crystal  symmetry  method  n at 589 nm along the indicatrix axis 33° from the crystallographic c axis  refractive index n$_b$ at 589 nm  refractive index at 589 nm for light polarized at 14° to a
BaSr2In2As4  C2/m  r²SCAN+rVV10 shifted to the HSE06 gap  3.60  3.80  3.82